HISS + transition-state theory with r2SCAN prefactors gives a-InGaZnO₄ with interstitial H (average of all samples) (remark: a learned potential made the glass; the activation energy is too high, to judge by measurements) an activation energy of the defect diffusion coefficient, charge +1, 100–400 °C of 1.40 eV.